Compound  Symmetry  System  Functional  Remark  Result
Rh2SrB2N  I4/mmm  (001) slab, B-terminated, with 2 Rh beneath and, on the other side, SrN-terminated, with B beneath  r²SCAN  -  surface energy γ̄ (mean of top and bottom surfaces) 1.46 J/m²; mean direction-averaged surface stress (tensile positive) 1.1 N/m
BN  -  sodium interstitial migration, hexagonal, q=+1  RPA+ on HSE06's orbitals  this method missed its lab check  barrier height for (0 0 1) in-plane migration 0.32 eV